{"compound": "Ag2GeMgS4", "space_group": "P-42m", "method": "GGA-PBEsol", "remark": "without LO-TO splitting", "top zone-centre optical mode [cm-1]": 351}
{"compound": "Mg3Mn3Se4Te2", "space_group": "P3m1", "system": "+1% biaxial strain in the (0001) plane", "method": "r²SCAN", "remark": "not the ground state; without LO-TO splitting", "top zone-centre optical mode [cm-1]": 304}
{"compound": "Ta3W2Zr", "space_group": "P4/mmm", "system": "+2% strain applied along the [001] axis", "method": "WC", "D(E) averaged from about 0.2 eV below to about 0.2 eV above EF [states/eV per atom]": 0.974}
{"compound": "RbCuSe", "space_group": "P-6m2", "method": "SevenNet-l3i5 (machine-learned potential)", "C44 [GPa]": 10.78, "Hill-averaged Poisson ratio": 0.279, "aggregate compressional wave velocity VP [km/s]": 3.549, "speed of sound (shear waves, polycrystal) [km/s]": 1.964, "Debye temperature from elastic constants [K]": 216.8}